Computed values

Ba4Li3AgCu4As8 (space group I-42m) was studied in SevenNet-0 (machine-learned potential), where its formation energy from the elements equals -0.68 eV atom⁻¹. Within r2SCAN, a neutral In vacancy (site 6 of 7) in In7As3Sb4 (space group Cm) (42-atom cell) (remark: doubtful) is found to have a total magnetic moment per cell of 0.333 μB and a highest spin magnetic moment among all atomic sites of 0.052 μB. Within sX-LDA, BaSeP2O8 (space group C2/m) (remark: doubtful) is found to have a directionally averaged hole effective mass (harmonic mean) of 2.401 m_0. Ba2Mg4AgAuSi2 (space group Amm2) was studied in optB86b-vdW, where its computed band gap equals 0.00 eV. Within r2SCAN, a phosphorus-on-arsenic substitution (P(As)) in Hf4IrAs (space group P4/mcc) (1 of 4 replaced) is found to have a N(E) within ~0.4 eV of E_F of 0.782 states/eV per atom. Li4Sc3InTe8 (space group C2/m) was studied in PET-OMAD-S (machine-learned potential), where its bulk elastic modulus equals 43 GPa. Within r2SCAN, ZrNi4P2(0 0 1) (space group P4_2/mnm) (8.9 Å slab) is found to have a work function φ of 4.46 eV. Within HSE06, a niobium-on-tantalum substitution (Nb(Ta)) (8-fold site) in TaMo (space group I4/mmm) (1 of 16 replaced) is found to have a N(E) within ~0.4 eV of E_F of 0.538 states/eV per atom. BaIn3Bi2(1 1 0) (space group C2/m) (5.3 Å slab) was studied in PBEsol, where its work function φ equals 3.70 eV. MgZn4Se4Te(0 1 0) (space group Imm2) (8.2 Å slab) was studied in PBEsol, where its electron affinity equals 3.77 eV. A tantalum-on-molybdenum substitution (Ta(Mo)) in MoOCl3 (space group P2_1/c) (1 of 8 replaced) was studied in r²SCAN+rVV10, where its computed largest energy gap near the Fermi level equals 1.437 eV and its computed energy gap between occupied and unoccupied states equals 1.437 eV. Within PBEsol, Ca2Pt3AlGe4 (space group P-4m2) is found to have a N(E) within ~0.4 eV of E_F of 0.414 states/eV per atom. A gallium-on-cobalt substitution (Ga(Co)) in Co2CuAl2 (space group R-3m) (1 of 14 replaced) was studied in r2SCAN (remark: doubtful), where its total magnetic moment per cell equals 19.72 μB. Within r2SCAN, TiNbCN (space group C2/m) is found to have a N(E) within ~0.4 eV of E_F of 0.373 states/eV per atom. Within PBEsol, Pd2Pt2SiGe (space group Imma) is found to have a N(E) within ~0.4 eV of E_F of 0.208 states/eV per atom, a highest Γ-point phonon frequency of the simulation cell of 420.0 cm⁻¹ and a PdPtGe–PdPtSi mixing energy (P4/nmm endmembers as reference) of 4.160 meV atom⁻¹. Within r2SCAN, YNiGe2(1 0 0) (space group Cmcm) (6.1 Å slab) is found to have a mean NN distance of 2.475 Å, a slab thickness d between the centres of the outermost atoms of 4.588 Å and a closest atom–atom distance of 2.281 Å. Within r2SCAN, Li6P2Te3Se5 (space group P1) (remark: doubtful) is found to have an effective mass of electrons of 1.03 m_0. A lead-on-gallium substitution (Pb(Ga)) in Mn3Ga (space group P2_1/m) (1 of 8 replaced) was studied in r2SCAN (remark: doubtful: the cell isn't fully relaxed), where its N(E) within ~0.4 eV of E_F equals 0.722 states/eV per atom, its degree of spin polarisation around E_F equals 2.52 %, its total magnetic moment per cell equals 0.142 μB and its highest spin magnetic moment among all atomic sites equals 3.915 μB. A bismuth-on-sulfur substitution (Bi(S)) in Sr2Fe3O3S2 (space group Pbam) (1 of 8 replaced) was studied in LDA (remark: doubtful: it includes the strain energy of another functional's geometry), where its substitution energy equals 3.59 eV. Within PBEsol, Pt5Ni4Cu (space group P4/mmm) is found to have a minimum optical phonon frequency ω_min at the Γ point (imaginary modes negative) of 46.18 cm⁻¹. Ag4Si (space group Cc) was studied in BEEF-vdW, where its N(E) within ~0.4 eV of E_F equals 0.146 states/eV per atom. Sc3RhNi2Ge3 (space group Amm2) was studied in r2SCAN, where its lattice parameter a equals 3.900 Å, its b-axis length equals 11.09 Å, its unit cell dimension c equals 6.548 Å, its density equals 6.721 g/cm^3, its mean NN distance equals 2.563 Å and its average distance d_avg from Ge to the 9 nearest atoms equals 2.640 Å. Within PET-OMAD-S+D3(BJ) (machine-learned potential), Cs2Pt3Te4 (space group Fmmm) (remark: doubtful: it relaxed to a cell whose proportions differ from the given one's by over 8%) is found to have a minimum optical phonon frequency ω_min at the Γ point (imaginary modes negative) of 34.81 cm⁻¹. Within r2SCAN, a neutral lutetium vacancy defect (Vac(Lu)) (17-fold site) in Lu5Si3O (space group Fmmm) (36-atom cell, μ_i = μ_i(pure element)) is found to have an energy of formation of 2.32 eV. A neutral tin-on-iron antisite defect (Sn(Fe)) in Fe3Sn7 (space group Im-3m) (simulation box of 40 atoms) was studied in r2SCAN, where its mean outward displacement of first-shell atoms from the defect site equals 0.234 Å and its maximum displacement of a host atom from its unrelaxed position equals 0.307 Å. Within PBEsol, the (101) surface of Mg4FeRh5 (space group P4/mmm) (9.0 Å film) is found to have a surface energy γ of 2.11 J/m2. MnRh3Pt(0 1 0) (space group P2_1/m) (7.6 Å slab) was studied in r2SCAN (remark: not the ground state; doubtful), where its N(E) within ~0.2 eV of E_F equals 1.235 states/eV per atom, its degree of spin polarisation around E_F equals 19.88 % and its highest spin magnetic moment among all atomic sites equals 4.315 μB. Within HSEsol, a (001)-cut slab of Na2TiO3 (thickness t ≈ 8 Å) is found to have a computed minimum direct band gap of 4.891 eV. The (10-10) surface of CrRh5 (space group P-62m) (4.0 Å film) was studied in r²SCAN+rVV10, where its surface energy γ equals 2.89 J/m2. Within PBEsol, a neutral nickel vacancy defect (Vac(Ni)) (8-fold site) in SrY2Ni4Ga2 (space group C2/m) (simulation box of 27 atoms) is found to have a N(E) within ~0.4 eV of E_F of 0.697 states/eV per atom. A neutral interstitial hydrogen atom (H(i)) in Ba2ScSnO6 (space group Fm-3m) (simulation box of 30 atoms) was studied in mBEEF, where its N(E) within ~0.4 eV of E_F equals 0.604 states/eV per atom. Within HSE06, Cu2CdGeSSe3(0 1 0) (space group Cm) (12.0 Å slab) is found to have an electron affinity of 4.38 eV.